Calculated properties

Task: estimate the r2SCAN+rVV10 result for Cd2AsSe4F (P2_1/m).
Answer: net magnetic moment 0.00 μB per atom

Task: estimate the DFT-r2SCAN result for ZrSi2 (Cmcm).
Answer: net magnetic moment 0.00 μB per atom

Q: What does DFT-r2SCAN give for Mn3Ir4 (R3)?
A: The net magnetic moment is 0.00 μB per atom.

Task: estimate the r2SCAN+rVV10 result for NiBTe3 (P-1).
Answer: net magnetic moment 0.00 μB per atom